According to PET-MAD-S 1.6 (machine-learned potential), In3GaAl2P2As4 (No. 6) has a B_0 of 64 GPa. According to PBE, Mg2SiGeO6 (No. 146) has a B_0 of 177 GPa. At the PET-OMat-S (machine-learned potential) level, ordered LiSe0.5S0.5 (No. 186) shows a B_0 of 34 GPa. According to PBEsol, beta-mercury sulfide (No. 216) has a B_0 of 60 GPa. In experiments on HgS (phase not stated), the bulk modulus is 68.6 GPa. According to PBEsol, LiGaSi (No. 216) has a B_0 of 64 GPa. According to PET-MAD-S 1.6 (machine-learned potential), MgCuIn4S8 (No. 216) has a B_0 of 72 GPa. At the LDA level, BaLaFe2O6 (No. 225) shows a B_0 of 198 GPa. At the SevenNet-l3i5 (machine-learned potential) level, Ba4F4I3Cl (I4mm) shows a B_0 of 18 GPa.